{"compound": "Ta4Nb2CN2", "space_group": "P1", "method": "MACE-MPA-0 (machine-learned potential)", "E_form [eV/atom]": -0.77}
{"compound": "CaNiGeH", "space_group": "P4/nmm", "system": "(100) surface, 3.9 Å film", "method": "DFT (PBEsol)", "extent of the slab's atomic coordinates along the surface normal [Å]": 3.010, "minimum distance between any two atoms [Å]": 2.226}
{"compound": "NaSrIn3P4", "space_group": "P-43m", "system": "Pb replacing Na, 1 out of 4", "method": "DFT (PBE)", "substitution energy E_sub [eV]": 2.18}
{"compound": "Cs2PtBr6", "system": "slab cut parallel to the (110) plane, thickness: approx. 8 Å, indexing: ordered cell, substitution: I for outermost Br", "method": "DFT (PBE)", "mean nearest-neighbour (NN) spacing [Å]": 2.824, "out-of-plane distance between the outermost atoms [Å]": 7.752, "substituent–host NN distance in the slab [Å]": 2.663}
{"compound": "theta-TaN", "system": "(11-20) facet, 8.8 Å thick layer", "method": "PET-OMAD-S (machine-learned potential)", "surface energy σ [J/m^2]": 3.06}
{"compound": "ordered Na0.5Li0.5Ag3", "space_group": "C2/m", "system": "neutral Na vacancy, calculated in a cell of 32 atoms", "method": "DFT (PBE)", "density of electronic states g(E) within roughly 0.4 eV on either side of the Fermi level [states/eV per atom]": 0.269}
{"compound": "NiCu2", "system": "(010) film, about 11 Å thick, with Fe for the outermost Cu", "method": "DFT (PBEsol)", "mean nearest-neighbour (NN) spacing [Å]": 2.457, "out-of-plane distance between the outermost atoms [Å]": 8.830, "substituent–host NN distance in the slab [Å]": 2.436}
{"compound": "C", "system": "B on a lattice site in a sheet, 1 out of 32", "method": "PBE+D3(BJ)", "work function Φ [eV]": 5.28}
{"compound": "η-AuSn4", "space_group": "Ccce", "system": "(001) facet, 10.0 Å thick layer", "method": "DFT (PBEsol)", "work function Φ [eV]": 4.24}
{"compound": "Ru4AsP", "space_group": "P4mm", "system": "Sn substituting for As, 1 in 4", "method": "r2SCAN meta-GGA", "density of electronic states g(E) within roughly 0.4 eV on either side of the Fermi level [states/eV per atom]": 0.933}
{"compound": "In2GaPAs2", "space_group": "Imm2", "method": "DFT (PBE)", "ω_max(Γ) of the simulation cell [cm-1]": 306.3, "energy relative to the composition-weighted average of Ga3PAs2 and In3PAs2 in their Imm2 forms [meV per atom]": 18.58}
{"compound": "Nb2TiMoS8", "space_group": "Pm", "method": "GFN1-xTB (tight binding)", "atomic volume [A^3/atom]": 16.7}
{"compound": "ScNbSi2", "space_group": "Pmn21", "system": "(010) facet, 13.9 Å thick layer", "method": "DFT (PBE)", "surface energy σ [J/m^2]": 1.79}
{"compound": "Ga2Al2SbAs3", "space_group": "C2", "system": "Zn replacing Al (next to 4 As), 1 out of 12", "method": "DFT (PBEsol)", "substitution energy E_sub [eV]": 0.71}
{"compound": "Pb7S5Te2", "space_group": "P-1", "method": "DFT (PBEsol)", "cell parameter a [Å]": 4.288, "unit-cell parameter b [Å]": 7.423, "unit-cell parameter c [Å]": 12.83}
{"compound": "KLiTe", "space_group": "P4/nmm", "system": "neutral Li-on-Te antisite, 24-atom supercell at +1.5% equibiaxial strain parallel to (001), pure elements as reservoirs", "method": "DFT (PBEsol)", "ΔEf [eV]": 4.63}
{"compound": "zinc-blende SiC", "system": "(110) facet, H-passivated thin film, t = 6.2 Å", "method": "HSE06@PBE", "calculated direct band gap [eV]": 3.441, "lab value": "bulk SiC (3C, F-43m): smallest direct gap 6.0 eV (298 K)"}
{"compound": "HfTiSn2S8", "space_group": "C2/m", "method": "PBE0", "calculated bandgap [eV]": 1.55}
{"compound": "CaZrS3", "space_group": "Pnma", "system": "(010) facet, 7.4 Å thick layer", "method": "HSE06@PBE", "electron affinity [eV]": 3.57}
{"compound": "3R-WS2", "system": "two-dimensional structure, 1 ML", "method": "DFT-LDA", "electron affinity [eV]": 3.66}
{"compound": "HfTi2N3", "space_group": "P-3m1", "system": "(10-10) surface, 10.6 Å film", "method": "BLYP", "remark": "doubtful: it includes the strain energy of another functional's geometry", "surface energy σ [J/m^2]": 2.20}
{"compound": "ordered ZnS0.5Se0.5", "space_group": "P3m1", "system": "Al replacing Zn (next to 1 S and 3 Se), 1 out of 18", "method": "HSE06 hybrid DFT", "highest spin magnetic moment among all atomic sites [Bohr magnetons]": 0.032}
{"compound": "SnSeS", "system": "two-dimensional structure", "method": "DFT-LDA", "VBM depth below vacuum [eV]": 6.28}
{"compound": "RhCu2Ag", "space_group": "P2/m", "method": "DFT (PBEsol)", "mean separation ⟨d⟩ between copper and its 12 closest neighbors [Å]": 2.664, "mean separation ⟨d⟩ between silver and its 12 closest neighbors [Å]": 2.664}